Computed values

With PBEsol, we obtain for Pb2SnS2Te [P-3m1] a lowest zone-centre optic mode frequency (negative when imaginary) of 27.13 cm^-1.

Calculations on PtPd5Ag4 [P4/mmm, No. 123] with MACE-MPA-0 (machine-learned potential) yield a lowest zone-centre optic mode frequency (negative when imaginary) of 35.32 cm^-1.